Simulation summary

[r²SCAN] MnFe3CoNi [P4mm], (110) surface, 6.9 Å film (remark: doubtful: it includes the strain energy of another functional's geometry): surface energy = 1.8 J/m2
[HISS] wurtzite aluminium nitride [P6_3mc], Sb-for-Al substitution (Sb(Al)), 1-in-36 replacement: computed widest gap near the Fermi level = 3.695 eV, computed gap between filled and empty levels = 3.695 eV [measured: undoped AlN (2H, P63mc): band gap = 6.2 eV (direct)]
[HSE] BaMgSi [Pnma], (010) surface, 9.5 Å film: electron affinity = 2.5 eV
[HISS+SOC] Na4InBr5 (001) surface [I4/m], film 12.2 angstroms in thickness: computed band gap = 4.3 eV
[HISS] CaNi2Ga2 [P4/nmm], (100) surface, 6.2 Å film: density of states within about 0.2 eV of the Fermi level = 0.350 states/eV per atom
[r²SCAN] Pt2AuSn4, slab cut parallel to the (0001) plane, ca. 9 Å thick, in the ordered crystal's own setting, outermost Sn sites occupied by Si (remark: doubtful): density of states within about 0.2 eV of the Fermi level = 0.518 states/eV per atom
[N12] inverse Heusler Mn2CoGa (110) surface [F-43m], film 8.0 angstroms in thickness (remark: doubtful): density of states within about 0.2 eV of the Fermi level = 1.058 states/eV per atom, spin polarisation near the Fermi level = 18.14 %, largest spin moment on one atom = 3.031 μB
[r²SCAN] CTa2, slab cut parallel to the (11-20) plane, approx. thickness 8 Å, Cr instead of the outermost Ta (remark: doubtful): work function = 4.2 eV
[r²SCAN] Si6Ge5C [P31m]: volume = 19 Å³/atom
[vdW-DF-cx] ZrIrAs [Imm2], neutral Zr vacancy (V(Zr)) (16-fold site), calculated in a cell of 24 atoms: density of states within about 0.4 eV of the Fermi level = 0.522 states/eV per atom
[PET-MAD-S 1.6 (machine-learned potential)] Cd4Hg2Se5Te [Cm]: elastic Debye temperature = 155.3 K
[r2SCAN+SOC] Ba2SrAu6 (10-10) surface [P6/mmm], film 14.3 angstroms in thickness: density of states within about 0.2 eV of the Fermi level = 0.259 states/eV per atom
[PBEsol+D3(BJ)] Ga2B5P6Sb [R3m], neutral Sb-on-Ga antisite (Sb(Ga)) (3-fold site), calculated in a cell of 42 atoms: computed gap between filled and empty levels = 0.000 eV
[r2SCAN+rVV10] magnesium metasilicate [Imm2], neutral Mg-on-Si antisite (Mg(Si)) (site 1 of 2), calculated in a cell of 30 atoms: net spin moment of the cell = 2 μB, largest spin moment on one atom = 0.320 μB
[GGA-PBEsol] 2H-LiTaS2, Mg-for-Li substitution (Mg(Li)), 1-in-8 replacement: computed widest gap near the Fermi level = 0.438 eV, computed gap between filled and empty levels = 0.000 eV
[MACE-MPA-0 (machine-learned potential)] Ga8As7Sb [Pm], neutral Ga vacancy (V(Ga)) (site 2 of 8), 32 atoms per supercell, pure elements as reference: formation energy = 1.9 eV